First-principles data

formula & symmetry & case & method & distance from Ni to O (the 3rd to 4th nearest O) [Å] & stretching force constant between Ni and O (the 3rd to 4th nearest O) [eV/Å²] & distance from Ni to Al (the 3rd nearest Al) [Å] & stretching force constant between Ni and Al (the 3rd nearest Al) [eV/Å²] \\
\hline
alpha-Al2O3 & R-3c & point defect Ni_{i}, electrically neutral & r²SCAN & 2.23 & 2.4 & 2.27 & 5.2 \\